Calculated properties

With GGA-PBEsol, we obtain for substitutional Mn on Al sites at the (101)[010] symmetric tilt grain boundary of θ-phase CuAl2 (area per solute atom of 0.92 nm²) (remark: not checked against measurements; a lower structure of the clean boundary exists) a segregation energy from a substitutional site in bulk CuAl2 (negative if bound) (most stable site) of -0.06 eV.

Calculations on Cu substituting for Al at the coincidence interface of Al-terminated θ-CuAl2(001) with O-terminated α-quartz SiO2(0001) (3:5 surface-cell coincidence at 15° rotation, SiO2 strained by 3.5% and -0.4%, one antisite atom per 1.08 nm²) with GGA-PBEsol (remark: not checked against measurements; an idealized interface, with no sites tried inside the SiO2; the partner has distorted; a lower structure may exist) yield a segregation energy from a substitutional site in bulk CuAl2 (negative if bound) (most stable site) of -0.39 eV.